According to an independent-particle absorption spectrum (r²SCAN+U, shifted to HSE06's gap), Cs8Fe8SnSi15O48 in P1 (gap: HSE06, wavelength: 589, thickness: 500) has a theoretical absorption onset relative to the band gap of 0.01 eV, a refractive index at a wavelength of 589 nm of 1.64 and a birefringence Δn at 589 nm of 0.005.
At the an independent-particle absorption spectrum (r²SCAN+rVV10, shifted to HSE06's gap) level, CdPdSn2O6 in Cmmm (gap: HSE06, wavelength: 589, thickness: 500) shows a theoretical absorption onset relative to the band gap of 1.87 eV, a refractive index at a wavelength of 589 nm of 2.20 and a birefringence Δn at 589 nm of 0.070.
At the an independent-particle absorption spectrum (r²SCAN, shifted to HSE06's gap) level, ScIn7O12 in R-3 (gap: HSE06, wavelength: 589, thickness: 500) shows a theoretical absorption onset relative to the band gap of 0.35 eV, a refractive index at a wavelength of 589 nm of 2.07 and a birefringence Δn at 589 nm of 0.049.